{"formula": "LaI3", "sg": "Cmcm", "case": "sheet, 1 layer", "xc": "r2SCAN+D4", "ΔE_f [eV atom⁻¹]": -1.99}
{"formula": "Hf1 S4 Sn1", "sg": "Imma, orthorhombic", "xc": "DFT-r2SCAN", "electron effective mass [mₑ]": 0.24}
{"formula": "WCu4Al3", "case": "(110) film, about 8 Å thick, with Ta for the outermost Al", "xc": "DFT-PBEsol", "D(E) averaged from about 0.2 eV below to about 0.2 eV above E_F [states/eV per atom]": 0.673}
{"formula": "Ge1 La4 Si3 Zn4", "sg": "C2, monoclinic", "xc": "DFT-HSE06", "calculated band gap [eV]": 0.00}
{"formula": "Mo2 Nb1 Ti1", "sg": "Fm3̄m, cubic", "case": "neutral Nb-site vacancy (VNb), 32-atom cell, μ_i = μ_i(pure element)", "xc": "DFT-r2SCAN", "formation energy E_f [eV]": 3.77}
{"formula": "S4 Sn1 Ti1", "sg": "P222₁, orthorhombic", "case": "neutral Ti-site vacancy (VTi), 24-atom supercell", "xc": "GW (G0W0@r2SCAN)", "calculated widest band gap in the vicinity of the Fermi level [eV]": 1.404, "calculated energy gap between occupied and unoccupied states [eV]": 1.404}
{"formula": "C1 Si6", "sg": "R3m, rhombohedral", "xc": "DFT (LDA)", "D(E) averaged from about 0.4 eV below to about 0.4 eV above E_F [states/eV per atom]": 0.106}
{"formula": "In2 Se4 Zn1", "case": "Cu at the Zn position (CuZn) in a sheet, substitution level 1/4", "xc": "r2SCAN+D3(BJ)", "remark": "doubtful", "work function Φ [eV]": 6.51}
{"formula": "Cu1 La1 Mg1 Zn1", "sg": "F4̄3m, cubic", "case": "neutral Mg-site vacancy (VMg), 32-atom supercell", "xc": "DFT-r2SCAN", "mean outward relaxation of the nearest neighbours around the defect [Å]": 0.142, "maximum host-atom displacement Δr_max [Å]": 0.179}
{"formula": "PtPd3Ag2", "case": "(001) film, about 8 Å thick (on the ordered crystal's own axes)", "xc": "DFT-HSE06", "calculated band gap [eV]": 0.00}
{"formula": "As2 B2 Ga1 Sb1", "sg": "Imm2, orthorhombic", "case": "(100) surface, 5.3 Å slab", "xc": "r2SCAN+SOC", "work function Φ [eV]": 5.09}
{"formula": "In3 La2 S5 Se1 Y1", "sg": "Cm, monoclinic", "xc": "SevenNet-l3i5 (machine-learned potential)", "cell volume per atom [Å³/atom]": 29.1}
{"formula": "Al4 As1 Sb3", "sg": "P3m1, trigonal", "xc": "DFT-PBEsol", "cell volume per atom [Å³/atom]": 27.5}
{"formula": "Mn2Fe2NiPd2", "sg": "I4mm", "xc": "MACE-MPA-0 (machine-learned potential)", "remark": "doubtful: the cell and its end members may not have kept one structure", "ΔE_mix vs. Imm2 Mn₂Fe₂Pd₃ and Imm2 Mn₂Fe₂Ni₃ [meV/atom]": -19.08}
{"formula": "Ta1 Te2", "sg": "R3m, rhombohedral", "case": "atomically thin sheet, 1-layer slab", "xc": "DFT (LDA)", "remark": "doubtful: it includes the strain energy of another functional's geometry", "ΔE_f [eV atom⁻¹]": -0.25}
{"formula": "SrScCuTe3", "sg": "Cmcm", "case": "(110) surface, 8.0 Å film", "xc": "GAM", "ionization potential (IP) [eV]": 4.46}